TM predicts that the (100) surface of Z-phase TaCrN (space group P4/nmm) (6.0 Å film) (remark: doubtful: it includes the strain energy of another functional's geometry) has a surface energy of 3.74 J/m².

PBEsol gives Sb substituting for Ru (site 2 of 3) in Ca2Ru3O8 (space group P1) (1 in 6) a density of states within about 0.4 eV of the Fermi level of 0.406 states/eV per atom, a spin polarisation near the Fermi level of -14.77 %, a net spin moment of the cell of 1.055 μB and a largest spin moment on one atom of 0.584 μB.

r2SCAN+rVV10 gives Zn substituting for Cu (Zn<sub>Cu</sub>) in orthorhombic copper germanate (space group Pmma) (1 out of 6) (remark: not the ground state; doubtful) a substitution energy of -1.70 eV.

HSE06 gives S substituting for O (S<sub>O</sub>) (site 2 of 3) in Mo<sub>2</sub>Ag<sub>6</sub>O<sub>7</sub>F<sub>3</sub>Cl (space group P3m1) (1 out of 14) a computed widest gap near the Fermi level of 2.341 eV and a computed gap between filled and empty levels of 2.341 eV.

r2SCAN predicts that Mo<sub>3</sub>WS<sub>4</sub>Te<sub>4</sub> (space group Pmm2) has a computed widest gap near the Fermi level of 0.798 eV and a computed gap between filled and empty levels of 0.798 eV.

Experiment gives bulk Zr2Si (tetragonal, I4/mcm) a band gap of 0 eV (metallic, no gap). HSE06 gives the (100) facet of dizirconium silicide (Zr<sub>2</sub>Si) (space group I4/mmm) (7.7 Å thick layer) a computed band gap of 0.00 eV.

LDA gives In substituting for Hg (In<sub>Hg</sub>) in HgCu<sub>2</sub>GeS<sub>3</sub>Se (space group Cm) (1 out of 4) (remark: doubtful) a net spin moment of the cell of 0.064 μB and a largest spin moment on one atom of 0.019 μB.

PBEsol gives the (100) surface of Cs2AuH5 (space group I4mm) (6.2 Å film) an ionization energy of 3.12 eV.

HISS predicts that 2H-TaS2 (space group P63/mmc) has a density of states within about 0.4 eV of the Fermi level of 0.531 states/eV per atom.

HSE06 predicts that Bi2AcLi2Rb (space group #12) has a lattice constant a of 8.509 Å, a lattice constant b of 4.917 Å, a lattice constant c of 9.647 Å, a density of 6.125 g/cm³, a mean distance to the nearest neighbour of 3.116 Å and a mean distance from Bi to its 3 nearest neighbours of 2.847 Å.

PBEsol+SOC predicts that the (100) facet of titanium vanadium silicide (Ti<sub>2</sub>VSi<sub>2</sub>) (space group P4/mbm) (6.4 Å thick layer) has a surface energy of 2.86 J/m².

rSCAN predicts that Al3Sb2As (space group Cmcm) has a density of states within about 0.4 eV of the Fermi level of 0.284 states/eV per atom.